Simulation summary

Crystal  Symmetry  Functional  Remark  Result
Mg₂GaSbN₄  Pmn2₁  HSE06  -  hole Fermi surface complexity factor (HSE06) 2.9; hole mass mh along the lowest-mass direction with the HSE06 hybrid functional 0.84 mₑ; largest principal hole effective mass (HSE06) 6.06 mₑ; smallest HSE06 direct gap between the top two valence bands near the band edge 0.01 eV; assured p-type complexity factor at the HSE06 level 2.7; assured hole DOS mass mdh calculated with the HSE06 hybrid functional 2.94 mₑ
CuAu-ordered In₀.₅Ga₀.₅P  P4̄m2  HSE06  -  hole Fermi surface complexity factor (HSE06) 1.1; hole mass mh along the lowest-mass direction with the HSE06 hybrid functional 0.43 mₑ; largest principal hole effective mass (HSE06) 0.55 mₑ; smallest HSE06 direct gap between the top two valence bands near the band edge 0.05 eV; assured p-type complexity factor at the HSE06 level 1.1; assured hole DOS mass mdh calculated with the HSE06 hybrid functional 0.51 mₑ
Cu₂Al₂TeSe₃  C2  HSE06  -  hole Fermi surface complexity factor (HSE06) 0.9; hole mass mh along the lowest-mass direction with the HSE06 hybrid functional 0.53 mₑ; largest principal hole effective mass (HSE06) 1.02 mₑ; smallest HSE06 direct gap between the top two valence bands near the band edge 0.08 eV; assured p-type complexity factor at the HSE06 level 0.9; assured hole DOS mass mdh calculated with the HSE06 hybrid functional 0.67 mₑ
GaGeSe  R3̄m  HSE06  -  hole Fermi surface complexity factor (HSE06) 3.7; hole mass mh along the lowest-mass direction with the HSE06 hybrid functional 0.19 mₑ; smallest HSE06 direct gap between the top two valence bands near the band edge 0.15 eV; assured p-type complexity factor at the HSE06 level 3.7; assured hole DOS mass mdh calculated with the HSE06 hybrid functional 0.68 mₑ
In2GeTe  I-42d  HSE06  -  hole Fermi surface complexity factor (HSE06) 0.7; hole mass mh along the lowest-mass direction with the HSE06 hybrid functional 0.37 mₑ; largest principal hole effective mass (HSE06) 0.43 mₑ; smallest HSE06 direct gap between the top two valence bands near the band edge 0.07 eV; assured p-type complexity factor at the HSE06 level 0.7; assured hole DOS mass mdh calculated with the HSE06 hybrid functional 0.29 mₑ
Sc₃InS₆  R3  HSE06  -  hole Fermi surface complexity factor (HSE06) 1.0; hole mass mh along the lowest-mass direction with the HSE06 hybrid functional 0.50 mₑ; largest principal hole effective mass (HSE06) 1.21 mₑ; smallest HSE06 direct gap between the top two valence bands near the band edge 0.00 eV; assured p-type complexity factor at the HSE06 level 1.0; assured hole DOS mass mdh calculated with the HSE06 hybrid functional 0.82 mₑ
AgCuZnSnSe4  I-4  HSE06  -  hole Fermi surface complexity factor (HSE06) 1.0; hole mass mh along the lowest-mass direction with the HSE06 hybrid functional 0.68 mₑ; largest principal hole effective mass (HSE06) 0.77 mₑ; smallest HSE06 direct gap between the top two valence bands near the band edge 0.03 eV; assured p-type complexity factor at the HSE06 level 1.0; assured hole DOS mass mdh calculated with the HSE06 hybrid functional 0.76 mₑ
CdZn₂Te₃  Cc  HSE06  -  hole Fermi surface complexity factor (HSE06) 1.6; hole mass mh along the lowest-mass direction with the HSE06 hybrid functional 0.47 mₑ; largest principal hole effective mass (HSE06) 0.51 mₑ; smallest HSE06 direct gap between the top two valence bands near the band edge 0.01 eV; assured p-type complexity factor at the HSE06 level 1.6; assured hole DOS mass mdh calculated with the HSE06 hybrid functional 0.68 mₑ
silver gallium telluride  I4̄2d  HSE06  -  hole Fermi surface complexity factor (HSE06) 0.9; hole mass mh along the lowest-mass direction with the HSE06 hybrid functional 0.24 mₑ; largest principal hole effective mass (HSE06) 0.50 mₑ; smallest HSE06 direct gap between the top two valence bands near the band edge 0.12 eV; assured p-type complexity factor at the HSE06 level 0.9; assured hole DOS mass mdh calculated with the HSE06 hybrid functional 0.34 mₑ
Dy₂TeS₂  Immm  HSE06  without spin-orbit coupling  hole Fermi surface complexity factor (HSE06) 1.6; hole mass mh along the lowest-mass direction with the HSE06 hybrid functional 0.24 mₑ; largest principal hole effective mass (HSE06) 1.74 mₑ; smallest HSE06 direct gap between the top two valence bands near the band edge 0.18 eV; assured p-type complexity factor at the HSE06 level 1.6; assured hole DOS mass mdh calculated with the HSE06 hybrid functional 0.57 mₑ
AgAl₃As₂Se₂  P4̄m2  HSE06  -  hole Fermi surface complexity factor (HSE06) 0.9; hole mass mh along the lowest-mass direction with the HSE06 hybrid functional 0.81 mₑ; largest principal hole effective mass (HSE06) 1.30 mₑ; smallest HSE06 direct gap between the top two valence bands near the band edge 0.07 eV; assured p-type complexity factor at the HSE06 level 0.9; assured hole DOS mass mdh calculated with the HSE06 hybrid functional 0.84 mₑ
Ga₂SiS  I4̄2d  HSE06  -  hole Fermi surface complexity factor (HSE06) 5.8; hole mass mh along the lowest-mass direction with the HSE06 hybrid functional 0.74 mₑ; largest principal hole effective mass (HSE06) 0.81 mₑ; smallest HSE06 direct gap between the top two valence bands near the band edge 0.02 eV; assured p-type complexity factor at the HSE06 level 3.0; assured hole DOS mass mdh calculated with the HSE06 hybrid functional 1.94 mₑ
YZnAsO  P4/nmm  HSE06  -  hole Fermi surface complexity factor (HSE06) 2.0; hole mass mh along the lowest-mass direction with the HSE06 hybrid functional 0.32 mₑ; largest principal hole effective mass (HSE06) 2.12 mₑ; smallest HSE06 direct gap between the top two valence bands near the band edge 0.16 eV; assured p-type complexity factor at the HSE06 level 2.0; assured hole DOS mass mdh calculated with the HSE06 hybrid functional 0.70 mₑ
LaYTe3  Cmcm  HSE06  -  hole Fermi surface complexity factor (HSE06) 1.0; hole mass mh along the lowest-mass direction with the HSE06 hybrid functional 0.22 mₑ; largest principal hole effective mass (HSE06) 0.60 mₑ; smallest HSE06 direct gap between the top two valence bands near the band edge 0.20 eV; assured p-type complexity factor at the HSE06 level 1.0; assured hole DOS mass mdh calculated with the HSE06 hybrid functional 0.38 mₑ
Zn₂SnSiP₄  I4̄  HSE06  -  hole Fermi surface complexity factor (HSE06) 1.7; hole mass mh along the lowest-mass direction with the HSE06 hybrid functional 0.55 mₑ; largest principal hole effective mass (HSE06) 0.57 mₑ; smallest HSE06 direct gap between the top two valence bands near the band edge 0.03 eV; assured p-type complexity factor at the HSE06 level 1.7; assured hole DOS mass mdh calculated with the HSE06 hybrid functional 0.78 mₑ
Zn₂Ge₂AsP₃  C2  HSE06  -  hole Fermi surface complexity factor (HSE06) 1.1; hole mass mh along the lowest-mass direction with the HSE06 hybrid functional 0.37 mₑ; largest principal hole effective mass (HSE06) 0.45 mₑ; smallest HSE06 direct gap between the top two valence bands near the band edge 0.05 eV; assured p-type complexity factor at the HSE06 level 1.1; assured hole DOS mass mdh calculated with the HSE06 hybrid functional 0.43 mₑ